r2SCAN+rVV10 predicts that PbAgSeF [No. 129] has a formation enthalpy of -1.19 eV per atom.
r2SCAN+D4 predicts that sulvanite Cu3NbTe4 [P-43m] has a formation enthalpy of -0.33 eV per atom.
r2SCAN gives La2Th2O7 [P-4m2] a formation enthalpy of -3.90 eV per atom.
r2SCAN predicts that Ti$_{5}$As$_{6}$ [No. 12] has a formation enthalpy of -0.91 eV per atom.
r2SCAN predicts that KCuNb2S4 [R3m] has a formation enthalpy of -1.18 eV per atom.
r2SCAN gives Ba3Y4O9 [R32] a formation enthalpy of -3.46 eV per atom.
r2SCAN predicts that tetragonal ZnK2Te2 [P-4m2] has a formation enthalpy of -0.94 eV per atom.
r2SCAN+rVV10 gives BeFeCl4 [Cmcm] a formation enthalpy of -1.39 eV per atom.
PBE gives WMnFe2 [F-43m] a formation enthalpy of 0.05 eV per atom.
r2SCAN gives Be$_{2}$Ir$_{3}$La [No. 191] (spin-unpolarized) a formation enthalpy of -0.70 eV per atom.
r2SCAN predicts that NaMnF4 [P21/c] has a formation enthalpy of -2.96 eV per atom.
HSE06 gives TaBiRa$_{2}$O$_{6}$ [No. 225] a formation enthalpy of -2.50 eV per atom.
r2SCAN gives fluor-topaz (Al$_{2}$SiO$_{4}$F$_{2}$) a formation enthalpy of -3.43 eV per atom. In experiments on Al2SiO4F2 (Pnma), the formation enthalpy is -3084.5 kJ/mol (topaz, 298.15 K).
r2SCAN+D4 gives Sb$_{2}$OS$_{2}$ [No. 56] a formation enthalpy of -0.66 eV per atom.
r2SCAN predicts that CsAgSiAs2 [Cmme] has a formation enthalpy of -0.37 eV per atom.
r2SCAN+rVV10 predicts that Ni$_{4}$CaNaAs$_{4}$ [No. 123] has a formation enthalpy of -0.56 eV per atom.
HSEsol predicts that rhombohedral LiRb2As7 [R3] has a formation enthalpy of -0.30 eV per atom.
r2SCAN gives TcMg$_{2}$O$_{4}$ [No. 74] a formation enthalpy of -2.40 eV per atom.
HSEsol predicts that Sr$_{7}$Br$_{12}$ [No. 148] has a formation enthalpy of -2.15 eV per atom.
r2SCAN+rVV10 gives K$_{2}$TiB$_{2}$O$_{6}$ [No. 164] a formation enthalpy of -2.71 eV per atom.
r2SCAN predicts that NiZr$_{2}$As$_{2}$ [No. 194] has a formation enthalpy of -1.14 eV per atom.
PBE gives Al$_{8}$Pd$_{4}$Ce [No. 139] a formation enthalpy of -0.69 eV per atom.
r2SCAN+D4 predicts that P$_{3}$N$_{3}$Br$_{3}$F$_{3}$ [No. 36] has a formation enthalpy of -1.16 eV per atom.
r2SCAN predicts that Co$_{5}$P$_{3}$O$_{12}$ [No. 1] has a formation enthalpy of -1.72 eV per atom.